Relaxed structures from a DFT study of the solute Co on the (0001) surface of Ru (P63/mmc); unreconstructed, on the vicinal (01-19) surface with terraces 10.5 Å wide on average, between A and B steps in turn, one Co per 8.1 Å of step

They can include metastable forms, forms that only their symmetry keeps from distorting, and reference structures, such as a clean host or a free molecule. Many lattices were held, and may come from another functional.

A slab (1 Co and 138 Ru atoms, net moment 1.6 μB), relaxed in PBEsol with the first 69 atoms held:
139
Lattice="8.0601 0 0 4.0301 21.3647 0 0 0 24.2" pbc="T T F"
Ru 2.687 12.112 5.488
Ru 5.373 12.112 5.488
Ru 8.06 12.112 5.488
Ru 1.343 1.81 5.565
Ru 4.03 1.81 5.565
Ru 6.717 1.81 5.565
Ru 4.03 14.392 5.949
Ru 6.717 14.392 5.949
Ru 9.403 14.392 5.949
Ru 2.687 4.09 6.026
Ru 5.373 4.09 6.026
Ru 8.06 4.09 6.026
Ru 5.373 16.673 6.41
Ru 8.06 16.673 6.41
Ru 10.747 16.673 6.41
Ru 1.343 6.371 6.487
Ru 4.03 6.371 6.487
Ru 6.717 6.371 6.487
Ru 2.687 8.651 6.949
Ru 5.373 8.651 6.949
Ru 8.06 8.651 6.949
Ru 4.03 18.954 6.872
Ru 6.717 18.954 6.872
Ru 9.403 18.954 6.872
Ru 5.373 21.234 7.333
Ru 8.06 21.234 7.333
Ru 10.747 21.234 7.333
Ru 4.03 10.932 7.41
Ru 6.717 10.932 7.41
Ru 9.403 10.932 7.41
Ru 2.687 2.15 7.794
Ru 5.373 2.15 7.794
Ru 8.06 2.15 7.794
Ru 2.687 13.213 7.871
Ru 5.373 13.213 7.871
Ru 8.06 13.213 7.871
Ru 1.343 4.431 8.255
Ru 4.03 4.431 8.255
Ru 6.717 4.431 8.255
Ru 4.03 15.493 8.332
Ru 6.717 15.493 8.332
Ru 9.403 15.493 8.332
Ru 2.687 6.711 8.717
Ru 5.373 6.711 8.717
Ru 8.06 6.711 8.717
Ru 5.373 17.774 8.793
Ru 8.06 17.774 8.793
Ru 10.747 17.774 8.793
Ru 4.03 8.992 9.178
Ru 6.717 8.992 9.178
Ru 9.403 8.992 9.178
Ru 4.03 20.054 9.255
Ru 6.717 20.054 9.255
Ru 9.403 20.054 9.255
Ru 2.687 11.272 9.639
Ru 5.373 11.272 9.639
Ru 8.06 11.272 9.639
Ru 1.343 0.97 9.716
Ru 4.03 0.97 9.716
Ru 6.717 0.97 9.716
Ru 4.03 13.553 10.1
Ru 6.717 13.553 10.1
Ru 9.403 13.553 10.1
Ru 2.687 3.251 10.177
Ru 5.373 3.251 10.177
Ru 8.06 3.251 10.177
Ru 5.373 15.834 10.562
Ru 8.06 15.834 10.562
Ru 10.747 15.834 10.562
Ru 1.343 5.532 10.637
Ru 4.03 5.529 10.639
Ru 6.717 5.529 10.639
Ru 4.029 18.117 11.012
Ru 6.718 18.117 11.012
Ru 9.403 18.12 11.01
Ru 2.686 7.819 11.093
Ru 5.373 7.821 11.092
Ru 8.061 7.819 11.093
Ru 5.373 20.417 11.481
Ru 8.057 20.41 11.491
Ru 10.75 20.41 11.491
Ru 4.029 10.114 11.559
Ru 6.718 10.114 11.559
Ru 9.403 10.116 11.559
Ru 2.681 1.318 11.961
Ru 5.373 1.316 11.969
Ru 8.066 1.318 11.961
Ru 2.687 12.381 12.036
Ru 5.373 12.38 12.036
Ru 8.059 12.381 12.036
Ru 1.343 3.591 12.431
Ru 4.03 3.582 12.427
Ru 6.716 3.582 12.427
Ru 4.031 14.654 12.513
Ru 6.716 14.654 12.513
Ru 9.403 14.654 12.512
Ru 2.686 5.864 12.879
Ru 5.373 5.862 12.877
Ru 8.061 5.864 12.879
Ru 5.373 16.92 12.95
Ru 8.062 16.93 12.952
Ru 10.745 16.93 12.952
Ru 4.031 8.14 13.32
Ru 6.716 8.14 13.32
Ru 9.403 8.141 13.323
Ru 4.036 19.213 13.396
Ru 6.711 19.213 13.396
Ru 9.403 19.206 13.395
Ru 2.686 10.467 13.823
Ru 5.373 10.465 13.823
Ru 8.061 10.467 13.823
Ru 3.979 0.15 13.885
Ru 6.768 0.15 13.885
Ru 1.343 0.156 13.864
Ru 4.029 12.737 14.204
Ru 6.718 12.737 14.204
Ru 9.403 12.741 14.204
Ru 2.675 2.437 14.279
Ru 5.373 2.434 14.324
Ru 8.072 2.437 14.279
Ru 1.343 4.699 14.729
Ru 4.034 4.683 14.728
Ru 6.712 4.683 14.728
Ru 5.373 15.004 14.652
Ru 8.061 14.995 14.651
Ru 10.746 14.995 14.651
Ru 4.038 17.303 15.104
Ru 6.709 17.303 15.104
Ru 9.403 17.316 15.105
Ru 2.686 7.015 15.164
Ru 5.373 7.01 15.16
Ru 8.061 7.015 15.164
Ru 5.373 19.454 15.508
Ru 8.08 19.522 15.506
Ru 10.727 19.522 15.506
Ru 4.03 9.168 15.583
Ru 6.716 9.168 15.583
Ru 9.403 9.169 15.585
Co 5.373 0.312 15.795

A slab (1 Co and 138 Ru atoms, net moment 2 μB), relaxed in PBEsol with the first 69 atoms held:
139
Lattice="8.0601 0 0 4.0301 21.3647 0 0 0 24.2" pbc="T T F"
Ru 2.687 12.112 5.488
Ru 5.373 12.112 5.488
Ru 8.06 12.112 5.488
Ru 1.343 1.81 5.565
Ru 4.03 1.81 5.565
Ru 6.717 1.81 5.565
Ru 4.03 14.392 5.949
Ru 6.717 14.392 5.949
Ru 9.403 14.392 5.949
Ru 2.687 4.09 6.026
Ru 5.373 4.09 6.026
Ru 8.06 4.09 6.026
Ru 5.373 16.673 6.41
Ru 8.06 16.673 6.41
Ru 10.747 16.673 6.41
Ru 1.343 6.371 6.487
Ru 4.03 6.371 6.487
Ru 6.717 6.371 6.487
Ru 2.687 8.651 6.949
Ru 5.373 8.651 6.949
Ru 8.06 8.651 6.949
Ru 4.03 18.954 6.872
Ru 6.717 18.954 6.872
Ru 9.403 18.954 6.872
Ru 5.373 21.234 7.333
Ru 8.06 21.234 7.333
Ru 10.747 21.234 7.333
Ru 4.03 10.932 7.41
Ru 6.717 10.932 7.41
Ru 9.403 10.932 7.41
Ru 2.687 2.15 7.794
Ru 5.373 2.15 7.794
Ru 8.06 2.15 7.794
Ru 2.687 13.213 7.871
Ru 5.373 13.213 7.871
Ru 8.06 13.213 7.871
Ru 1.343 4.431 8.255
Ru 4.03 4.431 8.255
Ru 6.717 4.431 8.255
Ru 4.03 15.493 8.332
Ru 6.717 15.493 8.332
Ru 9.403 15.493 8.332
Ru 2.687 6.711 8.717
Ru 5.373 6.711 8.717
Ru 8.06 6.711 8.717
Ru 5.373 17.774 8.793
Ru 8.06 17.774 8.793
Ru 10.747 17.774 8.793
Ru 4.03 8.992 9.178
Ru 6.717 8.992 9.178
Ru 9.403 8.992 9.178
Ru 4.03 20.054 9.255
Ru 6.717 20.054 9.255
Ru 9.403 20.054 9.255
Ru 2.687 11.272 9.639
Ru 5.373 11.272 9.639
Ru 8.06 11.272 9.639
Ru 1.343 0.97 9.716
Ru 4.03 0.97 9.716
Ru 6.717 0.97 9.716
Ru 4.03 13.553 10.1
Ru 6.717 13.553 10.1
Ru 9.403 13.553 10.1
Ru 2.687 3.251 10.177
Ru 5.373 3.251 10.177
Ru 8.06 3.251 10.177
Ru 5.373 15.834 10.562
Ru 8.06 15.834 10.562
Ru 10.747 15.834 10.562
Ru 1.344 5.529 10.644
Ru 4.029 5.529 10.644
Ru 6.717 5.526 10.626
Ru 4.03 18.118 11.008
Ru 6.717 18.118 11.008
Ru 9.404 18.118 11.008
Ru 2.687 7.818 11.099
Ru 5.371 7.827 11.086
Ru 8.063 7.827 11.086
Ru 5.372 20.411 11.497
Ru 8.062 20.411 11.497
Ru 10.747 20.412 11.501
Ru 4.03 10.114 11.56
Ru 6.717 10.117 11.558
Ru 9.404 10.114 11.56
Ru 2.687 1.3 11.934
Ru 5.372 1.31 11.972
Ru 8.062 1.31 11.972
Ru 2.687 12.381 12.035
Ru 5.372 12.378 12.035
Ru 8.061 12.378 12.035
Ru 1.347 3.586 12.431
Ru 4.026 3.586 12.431
Ru 6.717 3.583 12.431
Ru 4.03 14.652 12.513
Ru 6.717 14.653 12.512
Ru 9.404 14.652 12.513
Ru 2.687 5.863 12.877
Ru 5.387 5.878 12.851
Ru 8.046 5.878 12.851
Ru 5.373 16.925 12.941
Ru 8.06 16.925 12.941
Ru 10.747 16.924 12.944
Ru 4.034 8.142 13.323
Ru 6.717 8.147 13.32
Ru 9.4 8.142 13.323
Ru 4.029 19.202 13.391
Ru 6.717 19.207 13.393
Ru 9.405 19.202 13.391
Ru 2.687 10.466 13.824
Ru 5.369 10.469 13.83
Ru 8.064 10.469 13.83
Ru 1.347 0.165 13.884
Ru 4.027 0.165 13.884
Ru 6.717 0.159 13.887
Ru 4.032 12.738 14.204
Ru 6.717 12.74 14.202
Ru 9.402 12.738 14.204
Ru 2.687 2.321 14.302
Ru 5.38 2.42 14.283
Ru 8.054 2.42 14.283
Ru 5.374 14.993 14.647
Ru 8.059 14.993 14.647
Ru 6.717 4.684 14.71
Ru 10.747 14.995 14.651
Ru 1.273 4.738 14.777
Ru 4.1 4.738 14.777
Ru 4.031 17.304 15.098
Ru 6.717 17.309 15.096
Ru 9.403 17.304 15.098
Ru 2.687 7.008 15.17
Ru 5.362 7.01 15.154
Ru 8.071 7.01 15.154
Ru 5.372 19.465 15.493
Ru 8.062 19.465 15.493
Ru 10.747 19.463 15.493
Ru 4.032 9.169 15.586
Ru 6.717 9.184 15.583
Ru 9.402 9.169 15.586
Co 2.687 3.603 16.257

A slab (1 Co and 138 Ru atoms, net moment 2 μB), relaxed in PBEsol with the first 69 atoms held:
139
Lattice="8.0601 0 0 4.0301 21.3647 0 0 0 24.2" pbc="T T F"
Ru 2.687 12.112 5.488
Ru 5.373 12.112 5.488
Ru 8.06 12.112 5.488
Ru 1.343 1.81 5.565
Ru 4.03 1.81 5.565
Ru 6.717 1.81 5.565
Ru 4.03 14.392 5.949
Ru 6.717 14.392 5.949
Ru 9.403 14.392 5.949
Ru 2.687 4.09 6.026
Ru 5.373 4.09 6.026
Ru 8.06 4.09 6.026
Ru 5.373 16.673 6.41
Ru 8.06 16.673 6.41
Ru 10.747 16.673 6.41
Ru 1.343 6.371 6.487
Ru 4.03 6.371 6.487
Ru 6.717 6.371 6.487
Ru 2.687 8.651 6.949
Ru 5.373 8.651 6.949
Ru 8.06 8.651 6.949
Ru 4.03 18.954 6.872
Ru 6.717 18.954 6.872
Ru 9.403 18.954 6.872
Ru 5.373 21.234 7.333
Ru 8.06 21.234 7.333
Ru 10.747 21.234 7.333
Ru 4.03 10.932 7.41
Ru 6.717 10.932 7.41
Ru 9.403 10.932 7.41
Ru 2.687 2.15 7.794
Ru 5.373 2.15 7.794
Ru 8.06 2.15 7.794
Ru 2.687 13.213 7.871
Ru 5.373 13.213 7.871
Ru 8.06 13.213 7.871
Ru 1.343 4.431 8.255
Ru 4.03 4.431 8.255
Ru 6.717 4.431 8.255
Ru 4.03 15.493 8.332
Ru 6.717 15.493 8.332
Ru 9.403 15.493 8.332
Ru 2.687 6.711 8.717
Ru 5.373 6.711 8.717
Ru 8.06 6.711 8.717
Ru 5.373 17.774 8.793
Ru 8.06 17.774 8.793
Ru 10.747 17.774 8.793
Ru 4.03 8.992 9.178
Ru 6.717 8.992 9.178
Ru 9.403 8.992 9.178
Ru 4.03 20.054 9.255
Ru 6.717 20.054 9.255
Ru 9.403 20.054 9.255
Ru 2.687 11.272 9.639
Ru 5.373 11.272 9.639
Ru 8.06 11.272 9.639
Ru 1.343 0.97 9.716
Ru 4.03 0.97 9.716
Ru 6.717 0.97 9.716
Ru 4.03 13.553 10.1
Ru 6.717 13.553 10.1
Ru 9.403 13.553 10.1
Ru 2.687 3.251 10.177
Ru 5.373 3.251 10.177
Ru 8.06 3.251 10.177
Ru 5.373 15.834 10.562
Ru 8.06 15.834 10.562
Ru 10.747 15.834 10.562
Ru 1.343 5.531 10.637
Ru 4.029 5.529 10.636
Ru 6.718 5.529 10.636
Ru 4.029 18.12 11.009
Ru 6.718 18.12 11.009
Ru 9.403 18.122 11.006
Ru 2.686 7.819 11.093
Ru 5.373 7.822 11.09
Ru 8.061 7.819 11.093
Ru 5.373 20.417 11.494
Ru 8.058 20.415 11.494
Ru 10.749 20.415 11.494
Ru 4.031 10.11 11.558
Ru 6.716 10.11 11.558
Ru 9.403 10.114 11.556
Ru 2.685 1.311 11.968
Ru 5.373 1.31 11.966
Ru 8.062 1.311 11.968
Ru 2.69 12.38 12.032
Ru 5.373 12.375 12.05
Ru 8.057 12.38 12.032
Ru 1.343 3.586 12.425
Ru 4.029 3.587 12.425
Ru 6.718 3.587 12.425
Ru 9.403 14.648 12.525
Ru 4.03 14.653 12.504
Ru 6.717 14.653 12.504
Ru 2.686 5.862 12.877
Ru 5.373 5.862 12.874
Ru 8.061 5.862 12.877
Ru 5.373 16.929 12.934
Ru 8.061 16.938 12.934
Ru 10.746 16.938 12.934
Ru 4.035 8.131 13.317
Ru 6.711 8.131 13.317
Ru 9.403 8.14 13.322
Ru 4.034 19.217 13.395
Ru 6.713 19.217 13.395
Ru 9.403 19.218 13.403
Ru 2.689 10.466 13.82
Ru 5.373 10.46 13.822
Ru 8.058 10.466 13.82
Ru 1.343 0.169 13.89
Ru 4.032 0.158 13.881
Ru 6.715 0.158 13.881
Ru 9.403 12.623 14.228
Ru 4.042 12.734 14.212
Ru 6.705 12.734 14.212
Ru 2.685 2.429 14.272
Ru 5.373 2.43 14.271
Ru 8.061 2.429 14.272
Ru 5.373 14.995 14.647
Ru 1.343 4.692 14.726
Ru 4.03 4.69 14.726
Ru 6.717 4.69 14.726
Ru 7.993 15.049 14.69
Ru 10.813 15.049 14.69
Ru 4.023 17.303 15.092
Ru 6.724 17.303 15.092
Ru 9.403 17.326 15.103
Ru 2.685 7.014 15.162
Ru 5.373 7.007 15.163
Ru 8.062 7.014 15.162
Ru 5.373 19.482 15.5
Ru 8.046 19.471 15.5
Ru 10.76 19.471 15.5
Ru 4.031 9.166 15.579
Ru 6.716 9.166 15.579
Ru 9.403 9.174 15.586
Co 9.403 13.903 16.148
